First-principles data

scalar-relativistic Hartree-Fock gives the isolated neutral H–Pb diatomic system (lowest electronic state found, head-on collision, by centre-of-mass energy) (remark: not checked against measurements; lacks spin-orbit coupling, which matters here) a classical turning point at 1 eV of 1.347 Å, a classical turning point at 3 eV of 1.238 Å, a classical turning point at 10 eV of 1.043 Å, a classical turning point at 30 eV of 0.810 Å and a classical turning point at 100 eV of 0.568 Å.
r2SCAN+rVV10 gives Ti single atom on pristine 1H-phase MoTe₂ monolayer, free-standing (remark: this method missed its lab check) an E_b at the lowest-energy site, relative to the free atom (positive = bound) of 4.39 eV, an E_TS (through-sheet penetration, free atom = 0) of -1.06 eV, an E_f at the lowest-energy site (μ_Ti = bulk Ti) of 0.49 eV and an energy relative to bulk Ti at the transition state for passing through of 3.81 eV.